Computed values

β-Si3N4 [P63/m], Be on Si's site, charge -2 by r²SCAN => Be displacement from the ideal lattice site 0.00 Å